Calculations on MgCu2Ge (Fm-3m) with DFT (LDA) yield an electronic DOS in a window of about ±0.2 eV centered on the Fermi energy of 0.245 states/eV per atom and a Fermi velocity averaged over the Fermi surface of 7.664 10⁵ m/s.
Calculations on D022-TiGa3 ((001) in-plane biaxial strain of +0.5%) with rev-vdW-DF2 yield an electronic DOS in a window of about ±0.2 eV centered on the Fermi energy of 0.380 states/eV per atom, a Fermi velocity averaged over the Fermi surface of 5.308 10⁵ m/s, a strain energy of 0.524 meV atom⁻¹ and a ⟨σ∥⟩ (tension positive) of 1.251 GPa.
With SCAN, we obtain for ZrAl2 (P6/mmm, #191) (remark: doubtful) an electronic DOS in a window of about ±0.2 eV centered on the Fermi energy of 0.370 states/eV per atom.
Calculations on Sc3AlC (Pm-3m) (on the lattice of Ti3AlC) with LAK (remark: doubtful) yield an electronic DOS in a window of about ±0.2 eV centered on the Fermi energy of 0.114 states/eV per atom.
With DFT-r2SCAN, we obtain for Ti2RuAl5 (P4/mmm, #123) an electronic DOS in a window of about ±0.2 eV centered on the Fermi energy of 0.799 states/eV per atom.
With vdW-DF2, we obtain for RuAgPt2 (P3m1, #156) an electronic DOS in a window of about ±0.2 eV centered on the Fermi energy of 1.473 states/eV per atom and a Fermi velocity averaged over the Fermi surface of 2.570 10⁵ m/s.
Calculations on D022 TaAl3 with DFT-r2SCAN yield an electronic DOS in a window of about ±0.2 eV centered on the Fermi energy of 0.127 states/eV per atom, an orientationally averaged unscreened plasma frequency of 1.903 eV, a Drude plasma frequency for light polarized in the basal plane of 1.857 eV, a bulk resistivity × MFP, directional mean of 56.25 10⁻¹⁶ Ω m², a resistivity–mean free path product in the basal plane of 63.87 10⁻¹⁶ Ω m² and a ρ × λ parallel to the c axis of 45.41 10⁻¹⁶ Ω m².
Calculations on TaRuN (P4/nmm, #129) with vdW-DF yield an electronic DOS in a window of about ±0.2 eV centered on the Fermi energy of 0.666 states/eV per atom.
With DFT-PBE, we obtain for SrCd2Sb2 (P-3m1) (remark: doubtful) an electronic DOS in a window of about ±0.2 eV centered on the Fermi energy of 0.028 states/eV per atom.
With DFT-r2SCAN, we obtain for IrPtNiAl3 (P4mm) an electronic DOS in a window of about ±0.2 eV centered on the Fermi energy of 0.294 states/eV per atom.
With DFT-PBE, we obtain for gamma-CuTi-type TiAg an electronic DOS in a window of about ±0.2 eV centered on the Fermi energy of 0.519 states/eV per atom.
Calculations on L12 LaPd3 (Pm-3m, #221) with rev-vdW-DF2 yield an electronic DOS in a window of about ±0.2 eV centered on the Fermi energy of 0.241 states/eV per atom.
With DFT-PBEsol, we obtain for CaPd (Pm-3m, #221) (in the unit cell of CaCd) an electronic DOS in a window of about ±0.2 eV centered on the Fermi energy of 0.426 states/eV per atom, a Fermi velocity averaged over the Fermi surface of 6.645 10⁵ m/s, a shear modulus (VRH average) of 12.00 GPa, an E_Hill of 29.06 GPa, a c11 of 37.08 GPa and a c12 of 6.56 GPa.
With DFT-r2SCAN, we obtain for CsCl-type MgAg an electronic DOS in a window of about ±0.2 eV centered on the Fermi energy of 0.261 states/eV per atom and a Fermi velocity averaged over the Fermi surface of 13.36 10⁵ m/s.
With DFT-PBE, we obtain for TiMoN (P3m1) an electronic DOS in a window of about ±0.2 eV centered on the Fermi energy of 0.402 states/eV per atom and a Fermi velocity averaged over the Fermi surface of 4.897 10⁵ m/s.
Calculations on epsilon-HfH2 with LAK yield an electronic DOS in a window of about ±0.2 eV centered on the Fermi energy of 0.176 states/eV per atom.
When K (Im-3m) is measured, the plasma energy is 3.84 eV (300 K, extrapolated from infrared, Drude fit from infrared). With PBE+D3(BJ), we obtain for K (Im-3m, #229) an electronic DOS in a window of about ±0.2 eV centered on the Fermi energy of 0.725 states/eV per atom, a Fermi velocity averaged over the Fermi surface of 8.383 10⁵ m/s, an orientationally averaged unscreened plasma frequency of 4.283 eV and a bulk resistivity × MFP, directional mean of 21.30 10⁻¹⁶ Ω m².
With LDA (VWN), we obtain for rock-salt LaP (Fm-3m, #225) (uniaxial [001] strain of -1.5%) an electronic DOS in a window of about ±0.2 eV centered on the Fermi energy of 0.103 states/eV per atom.
With rev-vdW-DF2, we obtain for Ag2CuRu (P3m1, #156) an electronic DOS in a window of about ±0.2 eV centered on the Fermi energy of 0.826 states/eV per atom and a Fermi velocity averaged over the Fermi surface of 4.002 10⁵ m/s.
Calculations on CdCo2Ge (Fm-3m, #225) with LDA (VWN) yield an electronic DOS in a window of about ±0.2 eV centered on the Fermi energy of 0.905 states/eV per atom, a Fermi velocity averaged over the Fermi surface of 2.429 10⁵ m/s, a spin polarisation near the Fermi level of 13.30 % and a largest on-site spin moment of 0.124 μB.
Calculations on Li3In2 (R-3m) with DFT (LDA) yield an electronic DOS in a window of about ±0.2 eV centered on the Fermi energy of 0.211 states/eV per atom.
Calculations on C15 ScAl2 (Fd-3m) with DFT-PBEsol yield an electronic DOS in a window of about ±0.2 eV centered on the Fermi energy of 0.606 states/eV per atom, an orientationally averaged unscreened plasma frequency of 3.983 eV and a bulk resistivity × MFP, directional mean of 13.90 10⁻¹⁶ Ω m².
With WC, we obtain for TiC2 (P6/mmm, #191) (in the unit cell of TiB2) an electronic DOS in a window of about ±0.2 eV centered on the Fermi energy of 0.404 states/eV per atom and a Fermi velocity averaged over the Fermi surface of 6.561 10⁵ m/s.
Calculations on Hf2NbCN2 (P3m1, #156) with DFT-PBEsol yield an electronic DOS in a window of about ±0.2 eV centered on the Fermi energy of 0.292 states/eV per atom, a shear modulus (VRH average) of 183.3 GPa, an E_Hill of 452.2 GPa, a c11 of 515.5 GPa, a c12 of 143.5 GPa and a c13 of 187.2 GPa.
Experimentally, Pt (Fm-3m) has a plasma energy of 5.15 eV (fcc, optical). Calculations on Pt (Fm-3m, #225) with DFT-PBE yield an electronic DOS in a window of about ±0.2 eV centered on the Fermi energy of 1.909 states/eV per atom, a Fermi velocity averaged over the Fermi surface of 3.996 10⁵ m/s, an orientationally averaged unscreened plasma frequency of 8.433 eV and a bulk resistivity × MFP, directional mean of 3.595 10⁻¹⁶ Ω m².
Calculations on SrNa (Pm-3m, #221) with PBE+SOC yield an electronic DOS in a window of about ±0.2 eV centered on the Fermi energy of 0.702 states/eV per atom and a Fermi velocity averaged over the Fermi surface of 6.587 10⁵ m/s.
Calculations on AlB2-type ScB2 (P6/mmm) with PBE+SOC yield an electronic DOS in a window of about ±0.2 eV centered on the Fermi energy of 0.313 states/eV per atom and a Fermi velocity averaged over the Fermi surface of 5.985 10⁵ m/s.
Calculations on CuAg2Sn (Fm-3m, #225) (in the unit cell of LiAg2Sn) with DFT-PBEsol yield an electronic DOS in a window of about ±0.2 eV centered on the Fermi energy of 0.218 states/eV per atom and a Fermi velocity averaged over the Fermi surface of 11.80 10⁵ m/s.
Calculations on hcp Cd (under 4 GPa) with DFT-r2SCAN (remark: doubtful: the cell's symmetry or starting geometry may have kept it from a lower structure) yield an electronic DOS in a window of about ±0.2 eV centered on the Fermi energy of 0.293 states/eV per atom and a Fermi velocity averaged over the Fermi surface of 11.73 10⁵ m/s.
Calculations on RuIrAgCu (P3m1) with DFT-r2SCAN yield an electronic DOS in a window of about ±0.2 eV centered on the Fermi energy of 0.730 states/eV per atom, a Fermi velocity averaged over the Fermi surface of 4.915 10⁵ m/s, a shear modulus (VRH average) of 82.40 GPa, an E_Hill of 218.1 GPa, a c11 of 404.3 GPa and a c12 of 155.8 GPa.
With vdW-DF-cx, we obtain for fluorite-type LuH2 (Fm-3m) (+2.25% biaxial strain in the (001) plane) an electronic DOS in a window of about ±0.2 eV centered on the Fermi energy of 0.196 states/eV per atom, a Fermi velocity averaged over the Fermi surface of 7.137 10⁵ m/s, a strain energy of 5.187 meV atom⁻¹ and a ⟨σ∥⟩ (tension positive) of 3.510 GPa.
Calculations on ScAl3 (Pm-3m, #221) (in the unit cell of ScPt3) with DFT-PBEsol yield an electronic DOS in a window of about ±0.2 eV centered on the Fermi energy of 0.278 states/eV per atom, a Fermi velocity averaged over the Fermi surface of 8.275 10⁵ m/s, an orientationally averaged unscreened plasma frequency of 5.978 eV and a bulk resistivity × MFP, directional mean of 12.49 10⁻¹⁶ Ω m².